DFT results

According to DFT-PBEsol, GeSiO₄ (space group No. 150) (remark: doubtful) has a lattice constant c of 8.910 Å and a mean distance to the nearest neighbour of 1.665 Å. According to PBE+D3(BJ), ZnSnO₂ (space group No. 99) (remark: doubtful) has a lattice constant c of 4.436 Å.